DFT results

Task: estimate the DFT (LDA) result for MnFeB8 (P2/m).
Answer: largest local magnetic moment (spin contribution) 0.512 μ_B